formula, symmetry, system, theory, formation energy per atom [eV atom⁻¹]
CsZn4Sb3, P4/mmm, -, r²SCAN+rVV10, -0.23
KRh6Ge4, P-6m2, -, DFT-r2SCAN, -0.48
CoBeB, P-62m, treated as non-magnetic, DFT-r2SCAN, -0.22
Cs3GdI6, R-3c, -, DFT-PBE, -1.56
KNi3PbS2, R-3m, -, r²SCAN+rVV10, -0.49
AsN3S20Cl4, P1, -, DFT-r2SCAN, -0.01
Cu2ZnB2S5, C2, -, HSEsol, -0.56
Rh3CdB, Pm-3m, -, DFT-PBE, -0.20